hexagonal La2O3 (P-3m1), Hf on La's site next to Sr on La's site, in its lowest form at each charge
functional: DD-r2SCAN
remark: the supercell may bias an open shell's anisotropy; unreliable, as a carrier is only weakly bound; not checked against measurements
lowest principal value of the elastic dipole (positive if it expands the crystal) (charge -1, Fermi level at the valence band top): -2.3 eV
middle principal value of the elastic dipole (positive if it expands the crystal) (charge -1, Fermi level at the valence band top): -1.4 eV
highest principal value of the elastic dipole (positive if it expands the crystal) (charge -1, Fermi level at the valence band top): 2.9 eV

polar orthorhombic HfO2 (Pca21), C-Sc pair (C_O–Sc_Hf), charge +2, at a 3-fold site of O, C1 symmetry
functional: HSE06 at r2SCAN's lattice
mean distance from C to 2 O neighbours (for the defect's C): 1.392 Å

Ca-doped m-Hf0.75Zr0.25O2 (P21/c), 3.12 cat% Ca, with 1.56% compensating O vacancies, stress-free, one quasi-random Hf23Zr8CaO63 cell
functional: HSE06 on r2SCAN+rVV10 geometries
remark: not checked against measurements
energy relative to the polar Pca21 phase: -61.4 meV per formula unit

diamond (C), B-Ge pair (B_C–Ge_C), in its lowest form at each charge
functional: r²SCAN
relaxation volume (charge +1, Fermi level at the valence band top): 12.2 Å³
relaxation volume (charge +1, Fermi level at the conduction band bottom): 13.0 Å³
slope of the formation energy with tensile biaxial strain in the (001) plane (charge +1, Fermi level at the valence band top): -611 meV/%
slope of the formation energy with tensile strain under uniaxial stress along [110] (charge +1, Fermi level at the valence band top, minimum over orientations): -363 meV/%
slope of the formation energy with tensile strain under uniaxial stress along [110] (charge +1, Fermi level at the valence band top, maximum over orientations): -240 meV/%

bare Ge(100) in the p(2×2) buckled-dimer reconstruction, C atom (in C2H6Al; bonded to 3 H and Al; one of 2 alike) of the adsorbed product of the step AlMe3 → AlMe2* + Me*, coverage 0.78 per nm²
functional: r2SCAN ΔSCF on r2SCAN+rVV10 geometries
remark: not checked against measurements; the product may have lower forms
core-level C 1s binding-energy shift (relative to C bonded to 3 H and Al in gaseous AlMe3): -1.70 eV
initial-state part of the C 1s shift (relative to C bonded to 3 H and Al in gaseous AlMe3): 0.30 eV
final-state (screening) part of the C 1s shift (relative to C bonded to 3 H and Al in gaseous AlMe3): -2.00 eV

SrTiO3 in the cubic Pm-3m structure with 2.08% of the O atoms replaced by F (1.0×10²¹ cm⁻³), periodic array of neutral dopants, at the undoped r2SCAN lattice
functional: r²SCAN
remark: the same calculation in HSE06 missed its lab check; forms that distort the whole host were lower
change from spin-orbit coupling in the optical effective mass (undoped host with as many electrons in rigid bands): 1 %

MgO (Fm-3m), Rh at the Mg position, charge +2, spin 1/2, about D4h symmetry, nucleus: O with 1 Rh at 2.04 Å and 5 Mg at 2.13 to 2.22 Å, 2.04 Å from the atom with the most spin, mean of 2 alike
functional: HSE06
isotropic ¹⁷O hyperfine coupling a: -0.63 MHz
axial ¹⁷O hyperfine coupling b (A∥ = a + 2b): 1.01 MHz
quadrupole coupling eQVzz/h of ¹⁷O: -6.07 MHz
field-gradient asymmetry η: 0.00
net spin on the atom (in its Voronoi cell): -0.011 electrons
net p spin on the atom (in its PAW sphere): -0.010 electrons

amorphous In-Zn mixed oxide with a molar In-to-Zn ratio of 1:1, O atom (bonded to 3 In and 1 Zn; 3.48 Å from the defect) at interstitial H (charge -1; as a hydroxyl; nearest metals In at 2.5 Å, In at 2.5 Å, In at 2.7 Å, Zn at 2.8 Å and In at 2.9 Å)
functional: LAK on r2SCAN geometries
remark: such values missed their lab check; a learned potential made the glass; it may ionize in a larger cell; metals trap two of the electrons, and in HSE06 such forms are almost never as stable as charge +1
quadrupole coupling C_Q of ¹⁷O: -1.86 MHz

amorphous SiO2 with 4.1 F per nm², etch step (*O)2SiF2 + ClF3(g) → (*O)SiF3 + *OClF2 (ClF3 breaking the Si-O back bond; once the site has reacted with 1 HF), at the Si that starts bonded to F at 1.56, F at 1.57, O at 1.60 and O at 1.60 Å, whose 1.60 Å bond breaks, 1.45 nm² cell
functional: r2SCAN+rVV10
remark: one patch of a glass that a learned potential made; one site of one small amorphous model; the surface is metastable, as it has a lower form
change in the cell's outward dipole (at the transition state, from the surface before the step): 0.45 e Å
change in the cell's outward dipole (with the products adsorbed, from the surface before the step): -0.07 e Å

bixbyite Y2O3, Al-O pair (Al_Y–O_i), charge +2, C1 symmetry, atom: the defect's Al, with 5 O as neighbours
functional: r²SCAN
single-atom (Einstein) wavenumber (stiffest axis, with all other atoms held): 503 cm-1
single-atom (Einstein) wavenumber (middle axis, with all other atoms held): 432 cm-1
single-atom (Einstein) wavenumber (softest axis, with all other atoms held): 370 cm-1

Si3N4 on polar-face GaN, interstitial H (charge +1; 1.9 Å into the amorphous Si3N4 from the interface at the N face (000-1) of GaN; nearest its centre are H at 0.0 Å, N at 1.0 Å and H at 1.7 Å) in a stack
functional: PBEsol on HSE06 geometries
remark: atoms' shifts narrowly missed their lab check; one small model of the interface
initial-state N 1s binding-energy shift caused by the defect (one atom 1.0 Å from the defect's centre): -0.16 eV
initial-state Si 2p binding-energy shift caused by the defect (one atom 2.3 Å from the defect's centre): -0.30 eV
initial-state N 1s binding-energy shift caused by the defect (one atom 2.4 Å from the defect's centre): 0.92 eV
initial-state N 1s binding-energy shift caused by the defect (one atom 2.6 Å from the defect's centre): 0.42 eV
initial-state Si 2p binding-energy shift caused by the defect (one atom 2.9 Å from the defect's centre): 0.45 eV
initial-state Si 2p binding-energy shift caused by the defect (one atom 3.0 Å from the defect's centre): 0.49 eV

gas-phase oxidative addition Rh(EtCp) + H2S → RhH(EtCp)(SH)
functional: PBE0-D3(BJ)//ωB97X-D3(BJ)
remark: the same calculation in ωB97M-V missed its lab check on activation energies
transition-state enthalpy at 298 K (relative to the separated reactants, triplet path, step 2 of 2): -105.6 kJ/mol

amorphous In-Zn mixed oxide with a molar In-to-Zn ratio of 1:5, O atom (of a hydroxyl; neighbours Zn at 2.01 Å (which has 4 O), Zn at 2.06 Å (4 O), In at 2.17 Å (5 O); H at 0.999 Å; 1.0 Å from the defect) at an O vacancy holding two H (charge +2; as one H on metal and a hydroxyl; the missing O was bonded to 4 Zn; nearest metals Zn at 1.9 Å, Zn at 2.0 Å, Zn at 2.2 Å, Zn at 2.4 Å and Zn at 2.7 Å)
functional: HSE06 ΔSCF on r2SCAN geometries
remark: a learned potential made the glass; without the cell's charged background, about 0.2 eV higher per unit of positive charge
core-level O 1s binding-energy shift (relative to its element's mean in the defect-free film): 1.54 eV

TaN (P-62m), Zn on Ta's site, the lowest of the inequivalent sites, rich limits set by the pure elements or spontaneous vacancies, ignoring other compounds
functional: RPBE on r2SCAN geometries
remark: not checked against measurements; may not be converged with the cell's size
solution energy (Ta-rich, Zn from bulk Zn): 2.91 eV
solution energy (N-rich, Zn from bulk Zn): 0.94 eV

gaseous V(SiMe3)Cl3, name: trichloro(trimethylsilyl)vanadium
functional: ωB97X-D3(BJ)
lowest Hirshfeld spin population on one Cl atom: -0.02
highest Hirshfeld spin population on one Cl atom: 0.04

unsupported 6-cation-layer ZrO2 (001) slab cleaved from the monoclinic P21/c phase, 2×1 cell, bare, doped with 1 Be for Zr and 1 O vacancy per 54 Å² cell, dopants in the outermost cation layer
functional: r2SCAN+rVV10
remark: not checked against measurements
mean change on doping in the bond vectors of cation layer 1 (counted from the face near the dopants): 0.50 Å
mean change on doping in the bond vectors of cation layer 2 (counted from the face near the dopants): 0.10 Å
mean change on doping in the bond vectors of cation layer 3 (counted from the face near the dopants): 0.03 Å
mean change on doping in the bond vectors of cation layer 4 (counted from the face near the dopants): 0.01 Å
mean change on doping in the bond vectors of cation layer 5 (counted from the face near the dopants): 0.01 Å
mean change on doping in the bond vectors of cation layer 6 (counted from the face near the dopants): 0.00 Å